Task: estimate the r2SCAN+rVV10 result for C22H16N2O2 [P-1].
Answer: elastic constant C45 -1.1 GPa, elastic constant C46 0.5 GPa and elastic constant C56 1.5 GPa

Task: estimate the r2SCAN+rVV10 result for orthorhombic Sb(SH)S [Pnma].
Answer: average electron effective mass 0.39 m_e

Q: What does r²SCAN give for Sc5Ni4Ru [P4/mmm]?
A: The DOS at the Fermi level is 0.59 per eV per atom.

Task: estimate the r²SCAN result for tetragonal Ba4Pd4In [P42/n].
Answer: ρλ product along the least favorable axis 41.1 ×10⁻¹⁶ Ω m²

Q: What does r²SCAN give for tetragonal Th2Hg [I4/mcm]?
A: The reflectivity (450 nm) is 71 %, the reflectivity (550 nm) is 73 %, the reflectivity (633 nm) is 74 % and the reflectivity (650 nm) is 73 %.

Task: estimate the r²SCAN result for hexagonal CaYPd4In2 [P-6m2].
Answer: DOS at the Fermi level 0.50 per eV per atom

Task: estimate the r2SCAN+rVV10 result for Tl2Ag2TiSe4 [C222].
Answer: calculated E_gap 1.44 eV

Q: What does r²SCAN give for TlSr2YCu2O7 [Pmm2]?
A: The calculated direct gap E_g^dir is 1.09 eV and the calculated energy gap including spin-orbit interaction is 0.45 eV.

Q: What does r²SCAN give for orthorhombic ScRuIrGa [Pmmm]?
A: The Ir–Ga nearest-neighbor distance is 2.67 Å and the Sc–Ru nearest-neighbor distance is 2.67 Å.

Task: estimate the r²SCAN result for hexagonal Mn4InC2As [P-6m2].
Answer: C 2p PDOS per atom integrated over occupied states 3.4, DOS-weighted average of E − E_F over occupied C 2p states -5.01 eV, As 4s PDOS per atom integrated over occupied states 1.7, DOS-weighted average of E − E_F over occupied As 4s states -12.18 eV, As 4p PDOS per atom integrated over occupied states 3.7 and DOS-weighted average of E − E_F over occupied As 4p states -4.63 eV

Q: What does HSE give for orthorhombic NaLiPdO2 [Imm2]?
A: The calculated E_gap is 3.15 eV.

Q: What does HSE give for monoclinic BaPuBr4 [C2/c]?
A: The calculated direct gap E_g^dir is 1.33 eV.